Calculated properties

CuAlSSe [I212121] (+3% biaxial strain in the (010) plane) was studied in HSEsol, where its calculated E_gap equals 2.44 eV.